Calculated properties

compound  symmetry  system  method  result
Fr2NaGdI6  Fm-3m  -  r2SCAN + SOC  spin magnetisation 0.18 T
hexagonal LaAg5  #191  -  DFT-r2SCAN  mean Bader charge (La) 1.61 e; mean Bader charge (Ag) -0.32 e
cubic NiHf2S4  #227  -  DFT-r2SCAN  mean Bader basin volume (Ni) 13.4 Å³; mean Bader basin volume (Hf) 12.4 Å³; mean Bader basin volume (S) 23.7 Å³
orthorhombic V6ZnGa  #38  -  DFT-r2SCAN  log moment slope with log volume 8.31; hydrostatic bulk modulus 151 GPa
AcScRuO6  P312  -  DFT-r2SCAN  sizes of spin moments (with spin-orbit coupling, Ru) 1.12 μB; net spin moment (with spin-orbit coupling) 1.99 μB per formula unit
monoclinic Cs3NaTh2S6  #12  -  r2SCAN+rVV10  band centre from the valence band top (filled shells, S 3p) -0.92 eV
monoclinic LiAg2IrF8  #10  recoil-free γ-ray resonance absorption by iridium-193  r2SCAN+rVV10  isomer shift against Ir metal (Ir) -1.55 mm/s
monoclinic LaC2AtO6  #15  -  DFT-r2SCAN  electrons per atom (filled shells, At 6p) 4.5; band centre from the valence band top (filled shells, At 6p) -0.77 eV; electrons per atom (filled shells, O 2p) 4.6; band centre from the valence band top (filled shells, O 2p) -3.87 eV
tetragonal Sr2RhPdH6  #139  -  DFT-r2SCAN  states at the Fermi level 0.14 per eV per atom
rhombohedral CoSbS2  #166  -  DFT-r2SCAN  calculated band gap 0.0 eV
orthorhombic La3CBi  #65  -  r2SCAN+rVV10  net spin moment (with spin-orbit coupling) 0.51 μB per formula unit
BiPaTe4  P2/m  -  r2SCAN+rVV10 shifted to the HSE06 gap  refractive index at long wavelengths 3.41; electronic permittivity 11.6; refractive index at 589 nm 4.33; birefringence at long wavelengths 0.671; birefringence at 589 nm 1.094; onset of direct absorption at 1 per μm 1.63 eV